* a single Ti adatom at a B step (with a triangular microfacet) of Ru(0001): transition-state theory on r2SCAN+rVV10 with PBEsol's prefactor (remark: this method missed its lab check on barriers; the program warned about an electronic state; the slab's magnetism may be an artefact) terrace site-to-site jump frequency per path at 25 °C 1.2e+06 s⁻¹, terrace site-to-site jump frequency per path at 100 °C 2.4e+07 s⁻¹, terrace site-to-site jump frequency per path at 250 °C 7.5e+08 s⁻¹, terrace site-to-site jump frequency per path at 400 °C 5.1e+09 s⁻¹